At the r²SCAN level, Mo replacing W at the (211) twin in C11b-structured WSi2 (solute coverage of one atom per 0.85 nm²) (remark: not checked against measurements) shows an energy of the solute at its most stable segregation site minus that on a substitutional site in bulk WSi2 of -0.02 eV.